{"formula": "LaRh2Zn3", "sg": "P6/mmm, no. 191", "xc": "DFT (LDA)", "remark": "doubtful: it includes the strain energy of another functional's geometry", "E_form [eV atom⁻¹]": -0.5}
{"formula": "PSCl", "sg": "P3m1, no. 156", "xc": "r²SCAN+D3(BJ)", "E_form [eV atom⁻¹]": -0.2}
{"formula": "Y3Zn2Si", "sg": "P4/mmm, no. 123", "xc": "DFT-PBEsol", "E_form [eV atom⁻¹]": -0.4}
{"formula": "In2GaP2Sb", "sg": "Cm, no. 8", "xc": "DFT (r2SCAN)", "E_form [eV atom⁻¹]": -0.3}
{"formula": "La3YIn4S12", "sg": "Pm", "xc": "rSCAN", "remark": "doubtful: it includes the strain energy of another functional's geometry", "E_form [eV atom⁻¹]": -1.6}
{"formula": "LiNbO3-type ZnSnO3", "sg": "R3c, no. 161", "xc": "hybrid DFT (HSE06)", "E_form [eV atom⁻¹]": -1.6}
{"formula": "Mg4PdAl", "sg": "I422, no. 97", "xc": "DFT (LDA)", "remark": "doubtful: it includes the strain energy of another functional's geometry", "E_form [eV atom⁻¹]": -0.3}
{"formula": "BaIrRhO6", "sg": "P312", "xc": "SevenNet-0 (machine-learned potential)", "E_form [eV atom⁻¹]": -1.3}
{"formula": "Rh2PdAl", "sg": "I4/mmm, no. 139", "xc": "OFR2", "remark": "doubtful: it includes the strain energy of another functional's geometry", "E_form [eV atom⁻¹]": -0.4}
{"formula": "Ti3AlC", "sg": "Pm-3m", "xc": "hybrid DFT (HSE06)", "remark": "doubtful: it includes the strain energy of another functional's geometry", "E_form [eV atom⁻¹]": -0.7}
{"formula": "W3Rh2Pt", "sg": "P4/mmm", "xc": "hybrid DFT (HSE06)", "E_form [eV atom⁻¹]": -0.2}
{"formula": "Mg2Zn2SeS3", "sg": "C2, no. 5", "xc": "DFT (LDA)", "E_form [eV atom⁻¹]": -1.1}
{"formula": "Si2STeSe2", "sg": "Cm, no. 8", "xc": "DFT (LDA)", "remark": "doubtful: it includes the strain energy of another functional's geometry", "E_form [eV atom⁻¹]": -0.3}
{"formula": "ordered WS1.75Se0.25", "sg": "Cm, no. 8", "xc": "DFT (r2SCAN)", "remark": "doubtful: it includes the strain energy of another functional's geometry", "E_form [eV atom⁻¹]": -0.9}
{"formula": "Ca2SrHf2O7", "sg": "I4/mmm, no. 139", "xc": "rev-vdW-DF2", "remark": "doubtful: it includes the strain energy of another functional's geometry", "E_form [eV atom⁻¹]": -3.5}
{"formula": "CdHg2Te3", "sg": "Cmc21", "xc": "SevenNet-l3i5 (machine-learned potential)", "E_form [eV atom⁻¹]": -0.3}